First-principles data

Task: estimate the PET-MAD-S 1.6 (machine-learned potential) result for calcium indium antimonide (CaIn2Sb) [P4/mmm, tetragonal] (cell parameters taken from CaIn2Bi).
Answer: C44 12.58 GPa, ν (Hill average) 0.308, longitudinal sound velocity v_l (polycrystalline) 3.068 km s⁻¹, transverse elastic wave velocity in the polycrystal 1.615 km s⁻¹ and Debye temperature from elastic wave velocities 177.1 K

Task: estimate the MACE-MPA-0 (machine-learned potential) result for PdPt2Si4 [R-3m].
Answer: C44 48.39 GPa, ν (Hill average) 0.387, longitudinal sound velocity v_l (polycrystalline) 4.727 km s⁻¹, transverse elastic wave velocity in the polycrystal 2.030 km s⁻¹ and Debye temperature from elastic wave velocities 270.8 K

Task: estimate the PET-MAD-S 1.6 (machine-learned potential) result for strontium calcium nitride (SrCa2N2) [P-3m1, trigonal].
Answer: C44 50.98 GPa, ν (Hill average) 0.301, longitudinal sound velocity v_l (polycrystalline) 5.568 km s⁻¹, transverse elastic wave velocity in the polycrystal 2.972 km s⁻¹ and Debye temperature from elastic wave velocities 373.4 K

Task: estimate the PBEsol result for In4Ga2P5As [P3m1, trigonal].
Answer: C44 31.50 GPa, ν (Hill average) 0.279, Vickers hardness predicted by an empirical model 5.330 GPa, longitudinal sound velocity v_l (polycrystalline) 4.918 km s⁻¹, transverse elastic wave velocity in the polycrystal 2.722 km s⁻¹ and Debye temperature from elastic wave velocities 312.7 K

Task: estimate the r2SCAN result for HfIrCuIn [F-43m].
Answer: C44 80.59 GPa, ν (Hill average) 0.379, longitudinal sound velocity v_l (polycrystalline) 4.162 km s⁻¹, transverse elastic wave velocity in the polycrystal 1.835 km s⁻¹ and Debye temperature from elastic wave velocities 241.5 K

Q: What does MACE-MPA-0 (machine-learned potential) give for Sc4RhPd2Ga [R-3m]?
A: The C44 is 35.05 GPa, the ν (Hill average) is 0.322, the longitudinal sound velocity v_l (polycrystalline) is 4.771 km s⁻¹, the transverse elastic wave velocity in the polycrystal is 2.446 km s⁻¹ and the Debye temperature from elastic wave velocities is 310.9 K.

Q: What does MACE-MPA-0 (machine-learned potential) give for AuGaGeSe4 [I-4]?
A: The C44 is 20.80 GPa, the ν (Hill average) is 0.297, the longitudinal sound velocity v_l (polycrystalline) is 2.987 km s⁻¹, the transverse elastic wave velocity in the polycrystal is 1.604 km s⁻¹ and the Debye temperature from elastic wave velocities is 180.2 K.

Task: estimate the MACE-MPA-0 (machine-learned potential) result for BaYMn2O6 [P4/mmm].
Answer: C44 88.97 GPa, ν (Hill average) 0.262, longitudinal sound velocity v_l (polycrystalline) 6.801 km s⁻¹, transverse elastic wave velocity in the polycrystal 3.861 km s⁻¹ and Debye temperature from elastic wave velocities 557.9 K

Q: What does SevenNet-0+D3(BJ) (machine-learned potential) give for Hf4TiS5Se5 [P3m1, trigonal]?
A: The C44 is 13.59 GPa and the ν (Hill average) is 0.262.

Task: estimate the MACE-MPA-0 (machine-learned potential) result for AuInO2 [R-3m].
Answer: C44 27.90 GPa, ν (Hill average) 0.345, longitudinal sound velocity v_l (polycrystalline) 4.142 km s⁻¹, transverse elastic wave velocity in the polycrystal 2.016 km s⁻¹ and Debye temperature from elastic wave velocities 270.1 K

Task: estimate the MACE-MPA-0 (machine-learned potential) result for V5MoRu4 intermetallic [P4/mmm, tetragonal].
Answer: C44 88.95 GPa, ν (Hill average) 0.352, longitudinal sound velocity v_l (polycrystalline) 6.134 km s⁻¹, transverse elastic wave velocity in the polycrystal 2.930 km s⁻¹ and Debye temperature from elastic wave velocities 408.7 K

Task: estimate the PET-OMat-S (machine-learned potential) result for Ru2Co3PtAl6 intermetallic [P4/mmm, tetragonal].
Answer: C44 111.0 GPa, ν (Hill average) 0.288, longitudinal sound velocity v_l (polycrystalline) 6.102 km s⁻¹, transverse elastic wave velocity in the polycrystal 3.332 km s⁻¹ and Debye temperature from elastic wave velocities 472.5 K